{"formula": "corundum-type gallium sesquioxide", "case": "Mo interstitial defect, each chemical potential set to the energy per atom of the pure element", "xc": "r²SCAN with HSE06 band edges", "remark": "a lower state may be missing; an unsure finite-size correction; the guest may have taken a host atom's site; not checked against measurements", "defect formation energy at mid-gap [eV]": 1.15, "energetically most favorable charge state, Fermi level halfway between VBM and CBM [e]": 4}
{"formula": "wurtzite CdS", "sg": "P63mc", "case": "Cu on Cd's site, with the pure elements as reservoirs", "xc": "r²SCAN+rVV10 with HSE06 band edges + a polaron self-interaction correction", "remark": "not checked against measurements", "defect formation energy at mid-gap [eV]": 1.50, "energetically most favorable charge state, Fermi level halfway between VBM and CBM [e]": 0.00}